Co substituting for Sc at the Σ3 (112)[1-10] symmetric tilt grain boundary of L1₂ Al<sub>3</sub>Sc, solute coverage of 1.22 nm⁻² | LDA + Landauer transport (remark: the same calculation in r2SCAN missed its lab check on pure metals' clean boundaries; what a magnetic solute adds depends strongly on the functional; the functionals differ on the solute's moment; may not be converged; its magnetic state is unsure) | spin-resolved specific resistance (spin up): 3.91 fΩ m² | spin-down resistance-area product: 3.91 fΩ m²
Co at the Σ3 (111)[1-10] symmetric tilt grain boundary (coherent twin) in fcc Ir, substituting for Ir, 1.3 solute atoms per nm² | PBEsol + Landauer transport (remark: the same calculation in r2SCAN missed its lab check on pure metals' clean boundaries; the functionals differ widely on the added resistance; what a magnetic solute adds depends strongly on the functional; may not be converged) | spin-resolved specific resistance (spin up): 0.333 fΩ m² | spin-down resistance-area product: 0.211 fΩ m²
Mn substituting for Ti at the (101) twin boundary in C54 TiSi2, 2.49 solute atoms per nm², with a the shortest axis and c the longest | PBEsol + Landauer transport (remark: the same calculation in r2SCAN missed its lab check on pure metals' clean boundaries; what a magnetic solute adds depends strongly on the functional; the functionals differ on the solute's moment; may not be converged) | spin-resolved specific resistance (spin up): 5.08 fΩ m² | spin-down resistance-area product: 3.83 fΩ m²
(22-45) TB in TaN (WC structure) | r2SCAN + Landauer transport (remark: this method missed its lab check on pure metals' clean boundaries; a lower structure may exist; sensitive to the cell, as the crystal has few channels) | spin-resolved specific resistance (spin up): 155 fΩ m² | spin-down resistance-area product: 135 fΩ m²